Computed values

RPBE run on Fe5Al4Si(105) (P4/mmm) finished: energy of nitrogen adsorption with the revised Perdew–Burke–Ernzerhof (RPBE) functional = -0.16 eV